DFT results

amorphous HfF4, reaction Hf* + 4 F* + 3 HCOOH(g) → Hf vacancy + HfF(HCOO)3(g) + 3 HF(g) at a top Hf atom (originally bonded to 6 F), 1.39 nm² cell by RPBE//r2SCAN+rVV10 (remark: r2SCAN+rVV10 missed its lab check on which materials etch; one site of one small amorphous model) -> overall reaction energy per atom removed 1.90 eV